Computed values

Q: What does r2SCAN+rVV10//rev-vdW-DF2 give for the (103) facet of titanium trialuminide in I4/mmm (outer planes as cut: Ti/Al/Al/Al at depths of 0.0/0.6/1.1/1.7 Å, axes: 3.8 × 3.8 × 8.6 Å) (remark: not checked against measurements)?
A: The γ_surf (at mid-range chemical potentials) is 2.76 J m-2.

Task: estimate the LDA result for layered hexagonal phase of GaN with a lanthanum cation fraction of 33.3%, constrained to stay flat (on a wurtzite-phase (0001) template at +2% epitaxial strain, single quasirandom Ga32La16N48 supercell) (remark: the same calculation in HSE06 missed its lab check).
Answer: calculated bandgap (counting any defect levels) 1.06 eV

Task: estimate the PBE0-D3(BJ)//ωB97X-D3(BJ) result for the gas-phase dissociation MoO2Cl2(SMe2) → MoO2Cl(SMe2) + Cl (remark: not checked against measurements).
Answer: energy required to break the bond at T = 0 K 3.34 eV

Task: estimate the r2SCAN+rVV10 result for initially bare Ag(100), after adsorbing 18.1 Br per nm² (1.33 nm² cell) (remark: a rebuilt layer, which a real surface needn't reach).
Answer: number of cleaved back bonds in the supercell 80

Q: What does RPBE//rev-vdW-DF2 give for the reaction SiCl2* → SiCl* + Cl* on W(110) (remark: further bonds break past the saddle)?
A: The reaction barrier measured from the adsorbed reactant is 0.08 eV and the transition-state energy relative to the gas-phase reactant is -2.06 eV.

Task: estimate the r2SCAN+rVV10 result for ZrO2 with the monoclinic P21/c structure and dual cation substitution by La (12.5%) and Ta (12.5%) (fully relaxed, single Zr24La4Ta4O64 SQS).
Answer: ρ 6.516 g/cm^3 and effective polar vibrational mode frequency 317 cm-1

Q: What does r2SCAN + Landauer transport give for the bcc Ta(110) / Si-terminated fluorite CoSi2(111) junction (listed bottom to top, common cell with 8:5 surface unit cells, peak strain 0.8%, successive crystals' close-packed directions rotated 25°) (remark: this method missed its lab check on sharp joins of pure metals; an idealized interface)?
A: The Sharvin-corrected specific resistance is 1.40 fΩ m², the mean probability of electron backscattering into the lower Ta for incidence from that side is 74.4 %, the mean backscattering probability for electrons from the upper CoSi2 is 47.3 % and the Landauer–Büttiker conductance per unit area is 0.4352 ×10¹⁵ S/m².

Task: estimate the DD-PBE0 on HSE06 geometries result for a silicon–nitrogen divacancy (V(Si)–V(N)) in β-silicon nitride in P63/m (charge 0, spin 1/2, on the N site with 3 Si at a mean 1.73 Å, about Cs symmetry, nucleus: Si with 4 N at 1.73 to 1.74 Å, 4.04 Å from the atom with the most spin, mean of 2 alike).
Answer: net unpaired spin inside the atomic Voronoi polyhedron 0.003 electrons

Task: estimate the HSE06+rVV10 on r2SCAN+rVV10 geometries result for one Mo adatom on unsupported graphene with one missing C atom, under 2% biaxial tension (remark: not checked against measurements; leaving the opening costs more).
Answer: activation energy for penetration of the sheet from the site where it lands 3.70 eV

Q: What does scalar-relativistic ωB97M-V give for a two-atom system of uncharged Mg and Se in free space (pair energy minus the sum of the isolated-atom energies, lowest state found) (remark: not checked against measurements)?
A: The interaction energy at a separation of 1.1 Å is 45.77 eV, the interaction energy at a separation of 1.2 Å is 31.26 eV, the interaction energy at a separation of 1.3 Å is 21.29 eV, the interaction energy at a separation of 1.4 Å is 14.15 eV, the interaction energy at a separation of 1.5 Å is 8.958 eV and the interaction energy at a separation of 1.6 Å is 5.219 eV.

Task: estimate the r2SCAN+rVV10 with HSE06 band edges result for interstitial W in 2H-MoS2 in P63/mmc (in the growth that favours it most, with chemical potentials relative to the elements of 0 eV for W) (remark: a lower state may be missing; not checked against measurements).
Answer: formation energy at the VBM for charge state +3 3.19 eV, formation energy at the VBM for charge state +2 3.54 eV, formation energy at the VBM for charge state +1 4.22 eV, formation energy at the VBM for charge state 0 5.25 eV, formation energy at the VBM for charge state -1 6.34 eV and formation energy at the VBM for charge state -2 7.68 eV

Task: estimate the HSE06 result for Li2Ga in Cmcm (crystal structure from r2SCAN, cell edges c, a, b in order of increasing length).
Answer: Sharvin conductance per unit area through the (111) plane 0.488 ×10¹⁵ S/m²

Task: estimate the harmonic transition-state theory on optB88-vdW//rev-vdW-DF2 result for the dissociation of CH2NH2* into CHNH2* and H* on N-terminated ε-TaN(10-11) (remark: the same calculation in rev-vdW-DF2 missed its lab check on barriers).
Answer: log10 k_fwd (s⁻¹) at 200 °C 5.4, log10 k_fwd (s⁻¹) at 300 °C 6.7, log10 k_fwd (s⁻¹) at 400 °C 7.6 and common logarithm of the rate constant of the back reaction in s⁻¹ per site, at 300 °C and unit coverages 0.9

Task: estimate the CCSD(T)//ωB97X-D3(BJ) result for the gas-phase dissociative ionization e⁻ + RhF(CO)3 → RhF(CO)2⁺ + CO + 2 e⁻ (remark: not checked against measurements).
Answer: thermodynamic threshold energy at 0 K 10.80 eV

Task: estimate the RPBE//rev-vdW-DF2 result for the reaction cyclo[C(CH2CH3)CH2CHCHCHCH]* → PhEt* + H* on Ru(10-11) (PhEt: ethylbenzene).
Answer: reaction barrier measured from the adsorbed reactant 0.23 eV

Q: What does optB88-vdW//rev-vdW-DF2 give for N(CH3)2 loss from AlH(N(CH3)2)* to give AlH* + N(CH3)2* on Al3Ta(110) (Al-terminated) (remark: this method puts whole depositions too far uphill)?
A: The reaction energy with each species adsorbed separately is 0.52 eV.